Task: estimate the r²SCAN+rVV10 result for a-SiSrCaON (25.9 at.% Si, 14.5 at.% Sr, 3.5 at.% Ca, 28.6 at.% O and 27.5 at.% N) (remark: a learned potential made the glass).
Answer: mass density 3.475 g/cm³, tensile modulus 92.1 GPa, mean coordination of the cations 5.01, mean bond length ⟨d⟩ 2.182 angstrom and ΔE_form -2.21 eV/atom

Q: What does r²SCAN+rVV10 give for a-Zr-Ba-O (cation ratio Zr:Ba = 79:21) (remark: a learned potential made the glass)?
A: The mass density is 5.386 g/cm³, the tensile modulus is 109 GPa, the mean coordination of the cations is 6.57, the mean bond length ⟨d⟩ is 2.297 angstrom and the ΔE_form is -3.61 eV/atom.

Q: What does r²SCAN+rVV10 give for a-As3Se7 (remark: a learned potential made the glass)?
A: The mass density is 4.374 g/cm³, the tensile modulus is 14.4 GPa, the average coordination number is 2.30, the mean bond length ⟨d⟩ is 2.414 angstrom and the ΔE_form is -0.00425 eV/atom.

Q: What does r²SCAN+rVV10 give for amorphous lead lanthanum tellurium oxide (Pb0.43La0.29Te0.28O1.425) (remark: a learned potential made the glass)?
A: The mass density is 6.536 g/cm³, the tensile modulus is 35.2 GPa, the mean coordination of the cations is 4.83, the mean bond length ⟨d⟩ is 2.317 angstrom and the ΔE_form is -1.96 eV/atom.

Q: What does DFT (r2SCAN) give for amorphous Fe44B30Co18Cr8 (remark: a learned potential made the glass)?
A: The mass density is 7.251 g/cm³, the average coordination number is 12.0, the mean bond length ⟨d⟩ is 2.400 angstrom and the ΔE_form is -0.00102 eV/atom.

Task: estimate the r²SCAN+rVV10 result for amorphous Ge41Sb13Te25S21 (remark: a learned potential made the glass).
Answer: mass density 4.939 g/cm³, tensile modulus 30.7 GPa, average coordination number 3.00, mean bond length ⟨d⟩ 2.574 angstrom and ΔE_form -0.0207 eV/atom

Q: What does r²SCAN+rVV10 give for Sn0.53Ga0.39W0.08O1.88 glass (remark: a learned potential made the glass)?
A: The mass density is 6.174 g/cm³, the tensile modulus is 121 GPa, the mean coordination of the cations is 5.36, the mean bond length ⟨d⟩ is 1.994 angstrom and the ΔE_form is -1.87 eV/atom.

Task: estimate the r²SCAN+rVV10 result for a-ZrHfAlON (26.8 at.% Zr, 9.3 at.% Hf, 2.7 at.% Al, 30.6 at.% O and 30.6 at.% N) (remark: a learned potential made the glass).
Answer: mass density 6.560 g/cm³, tensile modulus 164 GPa, mean coordination of the cations 5.86, mean bond length ⟨d⟩ 2.146 angstrom and ΔE_form -2.62 eV/atom

Q: What does r²SCAN+rVV10 give for amorphous zinc tin indium gallium oxide (Zn0.33Sn0.26In0.21Ga0.2O1.465) (remark: a learned potential made the glass)?
A: The mass density is 6.084 g/cm³, the tensile modulus is 105 GPa, the mean coordination of the cations is 5.10, the mean bond length ⟨d⟩ is 2.039 angstrom and the ΔE_form is -1.76 eV/atom.

Q: What does r²SCAN+rVV10 give for amorphous aluminum yttrium tantalum oxide (Al0.57Y0.33Ta0.1O1.6) (remark: a learned potential made the glass)?
A: The mass density is 4.563 g/cm³, the tensile modulus is 126 GPa, the mean coordination of the cations is 5.27, the mean bond length ⟨d⟩ is 2.028 angstrom and the ΔE_form is -3.42 eV/atom.

Task: estimate the r²SCAN+rVV10 result for amorphous Ge64W21Ti9Bi6 oxide (remark: a learned potential made the glass).
Answer: mass density 4.355 g/cm³, tensile modulus 35.9 GPa, mean coordination of the cations 4.33, mean bond length ⟨d⟩ 1.814 angstrom and ΔE_form -1.94 eV/atom

Task: estimate the a learned potential result for a-SiAlYON (19.1 at.% Si, 11.6 at.% Al, 6.7 at.% Y, 56.3 at.% O and 6.3 at.% N).
Answer: mass density 3.067 g/cm³, number density 75.77 atoms/nm³ and average cation CN 4.539

Task: estimate the r²SCAN+rVV10 result for amorphous zirconium strontium silicon oxide (Zr0.52Sr0.33Si0.15O1.67) (remark: a learned potential made the glass).
Answer: mass density 4.545 g/cm³, tensile modulus 85.6 GPa, mean coordination of the cations 5.96, mean bond length ⟨d⟩ 2.238 angstrom and ΔE_form -3.47 eV/atom

Q: What does r²SCAN+rVV10 give for amorphous aluminum zirconium lanthanum oxide (Al0.48Zr0.31La0.21O1.655) (remark: a learned potential made the glass)?
A: The mass density is 4.728 g/cm³, the tensile modulus is 116 GPa, the mean coordination of the cations is 5.61, the mean bond length ⟨d⟩ is 2.101 angstrom and the ΔE_form is -3.49 eV/atom.

Q: What does r²SCAN+rVV10 give for a-Sb-Se-Te (31 at.% Se and 29 at.% Te, balance Sb) (remark: a learned potential made the glass)?
A: The mass density is 5.550 g/cm³, the tensile modulus is 20.6 GPa, the average coordination number is 2.62, the mean bond length ⟨d⟩ is 2.775 angstrom and the ΔE_form is -0.0984 eV/atom.

Task: estimate the DFT (r2SCAN) result for Fe-B-Al metallic glass (22 at.% B and 18 at.% Al, balance Fe) (remark: a learned potential made the glass).
Answer: mass density 6.285 g/cm³, average coordination number 12.0, mean bond length ⟨d⟩ 2.474 angstrom and ΔE_form -0.0528 eV/atom

Q: What does DFT (r2SCAN) give for amorphous Co68P24Fe8 (remark: a learned potential made the glass)?
A: The mass density is 7.822 g/cm³, the average coordination number is 11.8, the mean bond length ⟨d⟩ is 2.478 angstrom and the ΔE_form is -0.156 eV/atom.

Q: What does r²SCAN+rVV10 give for amorphous Si83Mg17 oxynitride with 6% N (remark: a learned potential made the glass)?
A: The mass density is 2.440 g/cm³, the tensile modulus is 82.8 GPa, the mean coordination of the cations is 4.09, the mean bond length ⟨d⟩ is 1.704 angstrom and the ΔE_form is -2.82 eV/atom.

Q: What does r²SCAN+rVV10 give for amorphous La60Hf40 oxide (remark: a learned potential made the glass)?
A: The mass density is 7.320 g/cm³, the tensile modulus is 92.4 GPa, the mean coordination of the cations is 6.42, the mean bond length ⟨d⟩ is 2.340 angstrom and the ΔE_form is -3.74 eV/atom.

Task: estimate the a learned potential result for a-Se-Ge-As (26 at.% Ge and 24 at.% As, balance Se).
Answer: mass density 4.347 g/cm³, number density 34.28 atoms/nm³ and average coordination number 2.767

Q: What does r²SCAN+rVV10 give for a-ZrScON (32.9 at.% Zr, 6.3 at.% Sc, 32.3 at.% O and 28.6 at.% N) (remark: a learned potential made the glass)?
A: The mass density is 5.325 g/cm³, the tensile modulus is 147 GPa, the mean coordination of the cations is 5.84, the mean bond length ⟨d⟩ is 2.154 angstrom and the ΔE_form is -2.70 eV/atom.

Q: What does r²SCAN+rVV10 give for a-Se-Te-Si (37 at.% Te and 13 at.% Si, balance Se) (remark: a learned potential made the glass)?
A: The mass density is 4.556 g/cm³, the tensile modulus is 15.1 GPa, the average coordination number is 2.31, the mean bond length ⟨d⟩ is 2.482 angstrom and the ΔE_form is -0.0879 eV/atom.

Task: estimate the r²SCAN+rVV10 result for amorphous hafnium scandium lutetium oxide (Hf0.59Sc0.25Lu0.16O1.795) (remark: a learned potential made the glass).
Answer: mass density 7.972 g/cm³, tensile modulus 130 GPa, mean coordination of the cations 6.14, mean bond length ⟨d⟩ 2.122 angstrom and ΔE_form -3.75 eV/atom

Task: estimate the r²SCAN+rVV10 result for amorphous niobium lanthanum oxide (Nb0.71La0.29O2.21) (remark: a learned potential made the glass).
Answer: mass density 5.186 g/cm³, tensile modulus 77.3 GPa, mean coordination of the cations 6.33, mean bond length ⟨d⟩ 2.166 angstrom and ΔE_form -3.15 eV/atom